Calculated properties

* RuNi5Co2Ge2Si6 (P1): DFT-HSE06 (remark: doubtful: it includes the strain energy of another functional's geometry) formation energy per atom -0.4 eV/atom
* LaSc5Zn4 (P4/mmm), (101) surface, 13.1 Å film: PET-OMAD-S (machine-learned potential) γ_surf 1.3 J/m^2
* AuNb2 (Fmmm): PET-OMat-S (machine-learned potential) bulk modulus B 163 GPa
* GaPt2YGe (100) (P4/nmm), 8.3 Å slab: BEEF-vdW (remark: doubtful: it includes the strain energy of another functional's geometry) γ_surf 1.1 J/m^2
* calcium orthostannate (Ca2SnO4) (Pbam), Y_Ca center, 1 of 8 replaced: r2SCAN+rVV10+SOC (remark: doubtful: it includes the strain energy of another functional's geometry) substitution energy 0.0 eV
* HgCd2SeTe2 (010) (Cm), 9.0 Å slab: N12-SX E_vac − E_CBM 3.7 eV
* Co7Mo5W (R3m), Ta_W center, 1 of 4 replaced: SOGGA11 near-Fermi-level density of states (DOS, window half-width ≈ 0.4 eV) 1.209 states/eV per atom, spin polarization around the Fermi energy -2.82 %, total magnetic moment per cell 4.066 μB, maximum atom-resolved spin moment 0.612 μB
* MnCaCl4, Ga_Mn center in a sheet, 1 of 6 replaced: DFT (LDA) E_vac − E_CBM 5.8 eV
* ZnPd2Sr (C2/m), neutral Pd_Sr center (20-fold site), 36 atoms/cell: DFT-r2SCAN near-Fermi-level density of states (DOS, window half-width ≈ 0.4 eV) 0.288 states/eV per atom
* Ba2CuZn (R3m): DFT-HSE06 (remark: doubtful: it includes the strain energy of another functional's geometry) formation energy per atom -0.1 eV/atom
* CuSc4C2Sb (P-6m2), Ga_Sb center, 1 of 4 replaced: DFT-r2SCAN a 3.383 Å, lattice constant c 13.57 Å, mean dopant–neighbour distance over the 12 closest atoms 3.220 Å, relative variation of the volume per atom -0.467 %
* Co2Rb5O4 (P-1), Fe_Co center (3-fold site), 1 of 8 replaced: r2SCAN+rVV10 (remark: doubtful: it includes the strain energy of another functional's geometry) substitution energy -0.5 eV
* RhLiNa2H6 (Fm-3m), Mg_Li center, 1 of 4 replaced: DFT (LDA) (remark: doubtful: it includes the strain energy of another functional's geometry) substitution energy 1.2 eV
* Sn6Ru4Sc (001) (I-42m), 4.9 Å slab: r2SCAN+D3(BJ) computed band gap 0.0 eV
* Rb2Cu2Mn2Te3S (C2): DFT-PBEsol (remark: not the ground state) formation energy per atom -0.5 eV/atom
* Bi2Te2Se (010) (P21/m), 10.8 Å slab: BLYP (remark: doubtful: the cell's symmetry or starting geometry may have kept it from a lower structure) E_vac − E_CBM 4.5 eV
* Ga2SiS (I-42d): vdW-DF2 electron effective mass m* 0.05 m_e
* Ir2HfMg (P4/mmm), Zn_Mg center, 1 of 8 replaced: rVV10 (remark: doubtful: it includes the strain energy of another functional's geometry) substitution energy 0.5 eV
* zinc telluride (ZnTe), Ru_Zn center, 1 of 16 replaced: DFT-r2SCAN substitution energy 2.9 eV
* L12 Ni3Ge, Nb_Ge center, 1 of 8 replaced: PET-OMat-S (machine-learned potential) substitution energy 0.2 eV
* Mn2SrF6 (010) (C2/m), 4.1 Å slab: r2SCAN+rVV10 (remark: not the ground state; doubtful: it includes the strain energy of another functional's geometry) γ_surf 0.5 J/m^2
* RbPS3 (Immm), neutral S-on-P antisite, 40-atom cell, from the pure elements: PET-OMat-S (machine-learned potential) formation energy E_f 2.6 eV
* Ta2Na2SeS3 (P3m1): DFT-r2SCAN harmonic average of the effective mass of holes over crystal directions 0.607 m_e
* HP2-silicon disulfide: HISS computed widest band gap in the vicinity of the Fermi level 4.339 eV, computed energy gap between occupied and unoccupied states 4.339 eV
* CuKSi2 (P4/mmm): DFT-r2SCAN computed band gap 0.3 eV
* BaYZn2Ge2, (11-20) film, about 8 Å thick (on the ordered crystal's own axes), with Li for the outermost Zn: DFT-HSE06 computed band gap 0.0 eV
* SnMo3Nb3Ge (R3), neutral Ge_Sn center, 32 atoms/cell: DFT-r2SCAN mean outward relaxation of the nearest neighbours around the defect -0.046 Å, maximum host-atom displacement 0.050 Å
* Zn2Cd2S3Se (Fmm2), Cu_Zn center, Cu doping level: 10%: HSEsol computed widest band gap in the vicinity of the Fermi level 1.184 eV, computed energy gap between occupied and unoccupied states 0.785 eV, total magnetic moment per cell 1 μB, maximum atom-resolved spin moment 0.496 μB
* In2ZnSr2 (C2/m), Li_Zn center, 1 of 6 replaced: MACE-MPA-0 (machine-learned potential) substitution energy 0.2 eV
* Ru2ZnCa7O12 (R32): DFT-HSE06 maximum atom-resolved spin moment 1.547 μB
* BaScAuS3 (P21/m): MACE-MPA-0 (machine-learned potential) lowest ω_opt(Γ) (< 0 if imaginary) 38.76 1/cm
* Mg4Ga2N (I41/amd), (110) surface, 7.5 Å film: HSE12 computed band gap 0.0 eV